Calculated properties

ordered ZrS1.5Se0.5 (Pm, #6) / rev-vdW-DF2 / formation energy from the elements -1.62 eV/atom
Sb4SSe5 (C2/m) / HSE06 (remark: doubtful: it includes the strain energy of another functional's geometry) / formation energy from the elements -0.18 eV/atom
HfIr6Sn (P4/mmm, #123) / mBEEF / formation energy from the elements -0.42 eV/atom
Hf5AgIn4 (P4/mmm, #123) / PBEsol / formation energy from the elements -0.19 eV/atom
Zr2Ti2Zn (Cmmm, #65) / optB88-vdW (remark: doubtful: it includes the strain energy of another functional's geometry) / formation energy from the elements -0.05 eV/atom
Ti2FeCo (P4/mmm, #123) / LDA (remark: doubtful: it includes the strain energy of another functional's geometry) / formation energy from the elements -0.48 eV/atom
Pb6SiO8 (F-43m, #216) / SevenNet-0 (machine-learned potential) / formation energy from the elements -1.49 eV/atom
Cd2ZnO3 (P-3m1) / PBEsol / formation energy from the elements -1.15 eV/atom
InGaTe2 (I222) / r2SCAN (remark: doubtful: it includes the strain energy of another functional's geometry) / formation energy from the elements -0.29 eV/atom
Fe2TiO4 (Fd-3m) / r2SCAN / formation energy from the elements -2.19 eV/atom; vs measured: formation enthalpy -1497.5 kJ/mol, or -2.2172 eV/atom (ulvöspinel, 298 K)
selenium disulphide (SeS2) (P-3m1, #164) / RPA@r²SCAN / formation energy from the elements 0.27 eV/atom
SrTiB4 (P6/mmm, #191) / MACE-MPA-0 (machine-learned potential) / formation energy from the elements -0.48 eV/atom
PtPdSi (F-43m, #216) / r2SCAN / formation energy from the elements -0.72 eV/atom
lithium gallium diselenide (LiGaSe2) (P4/nmm, #129), Pccm atomic arrangement with 0% mixed pairs / RPA@r²SCAN / formation energy from the elements -0.57 eV/atom
A15 V3Rh / PBEsol / formation energy from the elements -0.34 eV/atom
In4Al3Sb2As5 (R3m, #160) / HSE06 (remark: doubtful: it includes the strain energy of another functional's geometry) / formation energy from the elements -0.37 eV/atom